Compound; Space group; Theory; Superconducting temperature by anisotropic Eliashberg theory in r2SCAN [K]
orthorhombic HfTa3Si2; Fmm2; anisotropic Eliashberg theory in r2SCAN; 0.7
SmPtGe; Pnma; anisotropic Eliashberg theory in r2SCAN; 1.9
rhombohedral ScTiN2; R-3m; anisotropic Eliashberg theory in r2SCAN; 2.1
tetragonal HfZr2Ge2; P4/mbm; anisotropic Eliashberg theory in r2SCAN; 0.7
trigonal Pb2La4ICl2; P-3m1; anisotropic Eliashberg theory in r2SCAN; 0.0
orthorhombic CaIrSn; Pnma; anisotropic Eliashberg theory in r2SCAN; 0.2
Ca2NiPd2; Immm; anisotropic Eliashberg theory in r2SCAN; 0.0
orthorhombic Ti4CuO2; Cmcm; anisotropic Eliashberg theory in r2SCAN; 4.0